First-principles data

Formula, Symmetry, System, Theory, Remark, Result
α-Br8Nb3, -, "sheet, 1 ML", HSE06+D3(BJ), doubtful: it includes the strain energy of another functional's geometry, formation energy -1.12 eV per atom
Zr3Pd4, R-3, "Pt substituting for Pd (site 2 of 3), 1 in 16", HSE, -, substitution energy -0.61 eV
NaAg2Cl3, I4/mmm, "(001) surface, 16.4 Å film", r²SCAN, -, CBM depth below vacuum 3.92 eV
ScZn2, P-62m, "neutral Vac_{Zn} (next to 3 Sc and 6 Zn), 27-atom cell, Sc-rich growth conditions", r²SCAN, -, defect formation energy 0.65 eV